First-principles data

HISS run on CsVMo2O8 (10-10) (space group #164), 4.9 Å film finished: largest single-site spin moment (m_max) = 0.397 μ_B